Calculated properties

an extra Bi atom in amorphous Ta2N, relaxed from the largest voids, mean over sites
functional: r2SCAN
remark: this method missed its lab check; a learned potential made the glass; an estimate, as the glass settled further at some sites; single hops understate the barrier to diffusion
saddle-point solution energy of the lowest-barrier hop vs. bulk Bi: 4.01 eV

Hf_i in amorphous Ni₅₀Ta₅₀, inserted into the largest voids, then relaxed, average over sites
functional: r2SCAN
remark: not checked against measurements; a learned potential made the glass; other atoms move most in some hops
saddle-point solution energy of the lowest-barrier hop vs. bulk Hf: 2.19 eV

Bi_i in amorphous TaN, inserted into the largest voids, then relaxed, average over sites
functional: r2SCAN
remark: this method missed its lab check; a learned potential made the glass; other atoms move most in some hops; an estimate, as the glass settled further at some sites; single hops understate the barrier to diffusion
saddle-point solution energy of the lowest-barrier hop vs. bulk Bi: 5.63 eV

In_i in amorphous Ru₅₀Zr₅₀, inserted into the largest voids, then relaxed, average over sites
functional: PBEsol on r²SCAN geometries
remark: not checked against measurements; a learned potential made the glass; a lower path may be missing; some hops end in hardly any well
saddle-point solution energy of the lowest-barrier hop vs. bulk In: 1.71 eV

Al_i in amorphous Ti₄₂C₁₇N₄₁, inserted into the largest voids, then relaxed, average over sites
functional: PBEsol on r²SCAN geometries
remark: the same calculation in r2SCAN missed its lab check; a learned potential made the glass; some hops end in hardly any well; single hops understate the barrier to diffusion
saddle-point solution energy of the lowest-barrier hop vs. bulk Al: 0.17 eV

an extra P atom in amorphous Ru80P20, relaxed from the largest voids, mean over sites
functional: PBEsol on r²SCAN geometries
remark: not checked against measurements; a learned potential made the glass; some hops don't start from their lowest state; other atoms move most in some hops
saddle-point solution energy of the lowest-barrier hop vs. bulk P: -0.13 eV

Hf_i in amorphous Ru₅₀Zr₅₀, inserted into the largest voids, then relaxed, average over sites
functional: RPBE on r²SCAN geometries
remark: not checked against measurements; a learned potential made the glass; other atoms move most in some hops
saddle-point solution energy of the lowest-barrier hop vs. bulk Hf: 1.04 eV

Si_i in amorphous Ru₈₀P₂₀, inserted into the largest voids, then relaxed, average over sites
functional: PBEsol on r²SCAN geometries
remark: not checked against measurements; a learned potential made the glass; some hops end in hardly any well; other atoms move most in some hops
saddle-point solution energy of the lowest-barrier hop vs. bulk Si: 0.10 eV